DFT results

At the PBE+D3(BJ) level, a sheet of GeSSe (P2/m) (3 layers) shows an energy of cleavage of 0.38 J/m2. At the PBE+D3(BJ) level, a free-standing 2D crystal of InSbSe3 (#12) (2 monolayers) shows an energy of cleavage of 0.41 J/m2. At the rev-vdW-DF2 level, a sheet of HPbOCl (C2/m) (1 layer) shows an energy of cleavage of 0.44 J/m2. At the PBE+D3(BJ) level, a free-standing 2D crystal of ordered In0.5Ga0.5Se (#164) (3 monolayers) shows an energy of cleavage of 0.30 J/m2.